Computed values

When the Σ11 (113)[1-10] symmetric tilt grain boundary in diamond-cubic C is calculated with GGA-PBEsol (remark: not checked against measurements), the grain boundary energy is 2.318 J m-2. When the Σ59 (3 3 10)[1-10] symmetric tilt grain boundary in bcc Nb is calculated with RPBE (remark: the same calculation in r2SCAN missed its lab check; may depend on the cell's size), the grain boundary energy is 1.209 J m-2. When the Σ = 57 (227)/[1-10] symmetrical tilt boundary in BCC molybdenum is calculated with RPBE (remark: the same calculation in r2SCAN missed its lab check), the grain boundary energy is 1.964 J m-2. We ran GGA-PBEsol on the symmetric Σ59 [11-2] (7-13) tilt grain boundary of fcc-Ir (remark: the same calculation in r2SCAN missed its lab check) and found that its grain boundary energy is 2.097 J m-2. When the Σ75 (7-51)[11-2] symmetric tilt grain boundary in CsCl-type IrAl is calculated with r²SCAN (remark: not checked against measurements), the grain boundary energy is 1.594 J m-2 and the excess volume per area, ΔV/A is 0.48 Å. When the asymmetric 41.0° grain boundary (1 -11 7)/(3 -3 1) (Σ57) in fluorite NiSi2 is calculated with RPBE (remark: not checked against measurements), the grain boundary energy is 0.82 J m-2. When the Σ7 (321)[-111] symmetric tilt grain boundary in rock-salt HfN is calculated with r²SCAN (remark: not checked against measurements), the grain boundary energy is 2.024 J m-2 and the GB excess volume per unit area is 0.66 Å. We ran r²SCAN on the asymmetric 34.3° tilt grain boundary about [110], (-6 6 5)/(1 -1 -3) in CsCl-type RuAl (remark: not checked against measurements) and found that its grain boundary energy is 1.76 J m-2.